Calculated properties

MgCdCl2 [C2/m] was studied in RPA@r²SCAN (remark: doubtful: it includes the strain energy of another functional's geometry), where its total energy with respect to the R$\bar{3}$m structure equals -21.38 meV per atom.
Within PBEsol+DMFT, Sc$_5$Co$_4$Ga [P4/mmm] (+0.8% uniaxial strain along [100]) is found to have a highest long-lived on-site d-electron moment in the paramagnetic (PM) phase of 0.252 μ_B, a largest instantaneous d-shell moment m$_{inst}$ of 1.429 μ_B and a mass enhancement m*/m of 1.450.